Simulation summary

Mn<sub>2</sub>CdK<sub>3</sub>F<sub>9</sub> (P-3m1, #164) by r²SCAN+U → mean net atomic charge of K from Bader analysis 0.91 e, mean net atomic charge of Cd from Bader analysis 1.48 e, mean net atomic charge of Mn from Bader analysis 1.64 e, mean net atomic charge of F from Bader analysis -0.83 e
C<sub>15</sub>H<sub>10</sub>BrFO<sub>3</sub>S (P-1, #2) by r²SCAN+rVV10 → minimum C–H interatomic distance 1.08 Å, minimum C–F interatomic distance 1.34 Å, minimum C–O interatomic distance 1.36 Å, minimum C–C interatomic distance 1.37 Å, minimum O–S interatomic distance 1.44 Å, minimum C–Br interatomic distance 1.90 Å
VSr<sub>2</sub>O<sub>4</sub> (P2<sub>1</sub>/c, #14) by r²SCAN+U → Curie–Weiss θ 2.0 K; vs observed: VSr2O4 (phase not stated): Curie-Weiss temperature = -46 K (powder, fit 110-320 K, above the transition, 50 kOe, Curie-Weiss fit of susceptibility)
AuPt<sub>2</sub>Ca<sub>3</sub> (Cmmm, #65) by r2SCAN meta-GGA → bandwidth of hyperbolic dispersion 0.00 eV, mean imaginary part of the interband dielectric function from 800 to 2500 nm 24